Na₂Sr(OH)₂S·6H₂O in P4mm, No. 99, gap: HSE06, wavelength: 589, thickness: 500 by r²SCAN+rVV10 with independent particles and HSE06's gap, at long wavelengths → index of refraction n(λ → ∞) at the independent-particle level 1.64, long-wavelength birefringence in the independent-particle approximation 0.005
HfTc₂Sb in Fm3̄m, No. 225, (311) slab by r²SCAN+rVV10 → workfunction 4.03 eV
EuAlSiN₃ in Cc, No. 9 by r²SCAN → magnetic moment per atom 1.17 Bohr magnetons per atom
PdPt₂Cu in P4/mmm, No. 123 by r²SCAN → magnetic moment per atom 0.00 Bohr magnetons per atom
La2O(CN2)2 in C2/c by r²SCAN+rVV10 → formation energy with respect to competing phases -18 meV per atom, energy of cohesion 6.62 eV per atom
Zr2SnGeTe2 in P4/nmm by r²SCAN → density 7.49 g/cm3, energy of cohesion 4.65 eV per atom, Fermi-level density of states 0.20 per eV per atom
Ba₂SbCl in R3̄m, No. 166 by HSE → calculated E_g 1.40 eV
Na₅Ni₃H₁₂ in Im3̄m, No. 229 by GGA-PBE → density 2.83 g/cm3, formation energy with respect to competing phases 16 meV per atom, energy of cohesion 2.50 eV per atom, Fermi-level density of states 0.11 per eV per atom
ZnMnO₂ in Pna2₁, No. 33 by PBE+U → largest atom-resolved magnetic moment 4.06 μ_B, saturation magnetic polarisation J_s 0.00 T, energy change from FM to the most stable non-FM ordering -63 meV per magnetic atom
Mg₂RuZn in Fm3̄m, No. 225 by r²SCAN → mean atomic volume 15.5 Å³/atom
NdZn₂Ga₂ in I4/mmm, No. 139 by r²SCAN (remark: 4f moments left out) → magnetic moment per atom 0.00 Bohr magnetons per atom
PbVO₃ in I4₁md, No. 109 by r²SCAN+rVV10 → ΔE_f -2.12 eV per atom
CsK₂Pd₂H₃ in I4/mmm, No. 139 by r²SCAN → density 3.96 g/cm3, formation energy with respect to competing phases 61 meV per atom, energy of cohesion 2.45 eV per atom
KSr₂Bi₆ in Cmcm, No. 63 by r²SCAN → density 7.78 g/cm3, formation energy with respect to competing phases 45 meV per atom, energy of cohesion 2.56 eV per atom, Fermi-level density of states 0.43 per eV per atom
La₂CuIrO₆ in P2₁/c, No. 14 by r²SCAN → density 8.32 g/cm3, formation energy with respect to competing phases 22 meV per atom, energy of cohesion 5.89 eV per atom, Fermi-level density of states 0.19 per eV per atom
Ba4Mn2Nb2O11 in I4/mmm by GGA-PBEsol → ΔE_f -2.65 eV per atom
c-titanium disulphide by HSE → ΔE_f -1.43 eV per atom [expt.: TiS2 (P-3m1): formation enthalpy = -400.8 kJ/mol, or -1.385 eV/atom (298.15 K)]
chalcopyrite AgGaSe2 in I-42d by HSE → calculated smallest valence-to-conduction band separation at the same k-point 1.39 eV, density 5.54 g/cm3, formation energy with respect to competing phases -65 meV per atom [expt.: band gap = 1.85 eV (chalcopyrite), density = 5.71 g/cm³ (single crystal)]
CsNaFe₂O₄ in Pc, No. 7 by r²SCAN → ΔE_f -1.73 eV per atom
MnNi₂ in Pnma, No. 62 by r²SCAN (remark: the magnetic order is undecided) → energy change from FM to the most stable non-FM ordering 0.0 meV per magnetic atom
MnCrF₅ in C2/c, No. 15 by r²SCAN+U → density 3.71 g/cm3, formation energy with respect to competing phases 15 meV per atom [expt.: MnCrF5 (orthorhombic): density = 3.72 g/cm³]
Cs2RbTlBr6 in Fm-3m by HSEsol → mean atomic volume 40.7 Å³/atom
Ba₃Ni₂Tc₂O₁₂ in R3m, No. 160 by r²SCAN+U → mean atomic volume 13.2 Å³/atom
AlPuO₂(OH)₄·2H₂O in C2, No. 5 by r²SCAN+rVV10 (remark: the magnetic order is undecided) → magnetic moment per atom 0.17 Bohr magnetons per atom